Calculated properties

1. ReTe2Cl12 in P-1, uniaxially strained by +2.4% along [001]: r²SCAN+rVV10 longest distance from Re to its first shell of neighbours 2.363 Å, mean transverse strain -0.505 %
2. TiMoReSe6 in Cm, under biaxial strain of -2.4% in the (010) plane: r²SCAN+rVV10 longest distance from Re to its first shell of neighbours 2.507 Å, strain normal to the (010) plane 0.967 %
3. ReWCr10 in P-1, under biaxial strain of +3% in the (001) plane: DFT (r2SCAN) longest distance from Re to its first shell of neighbours 2.980 Å, strain normal to the (001) plane -2.249 %
4. Rb3ReO4 in Imm2, uniaxially strained by -1.2% along [001]: DFT (PBEsol) longest distance from Re to its first shell of neighbours 1.821 Å, mean transverse strain 0.211 %